1. RbO [F-43m]: WC formation energy from the elements -0.46 eV/atom [experimental value: Rb2O2 (Immm): formation enthalpy = -478.66 kJ/mol (298 K)]
2. hexagonal Mn-Co-Sn compound MnCoSn2 [P6/mmm, no. 191]: DFT-PBEsol largest local spin magnetic moment μ_spin 2.180 μ_B